First-principles data

Q: What does r²SCAN+rVV10 give for monoclinic C4H6N4 (space group C2/c)?
A: The second-order elastic constant C46 is 2.2 GPa.

Q: What does r²SCAN+U give for Sr4CaYCu4Co2O14 (space group C2/m)?
A: The second-order elastic constant C44 is 51.5 GPa, the second-order elastic constant C55 is 54.2 GPa, the second-order elastic constant C66 is 70.5 GPa, the second-order elastic constant C15 is -0.4 GPa, the second-order elastic constant C25 is 0.6 GPa and the second-order elastic constant C35 is -0.8 GPa.

Q: What does r2SCAN give for Ca2AlTaO6 (space group P21/c)?
A: The second-order elastic constant C11 is 335 GPa, the second-order elastic constant C12 is 119 GPa, the second-order elastic constant C13 is 123 GPa, the second-order elastic constant C22 is 332 GPa, the second-order elastic constant C23 is 122 GPa and the second-order elastic constant C33 is 333 GPa.

Task: estimate the r2SCAN result for monoclinic ZnB3O4(OH)3 (space group P21/c).
Answer: second-order elastic constant C46 -5.7 GPa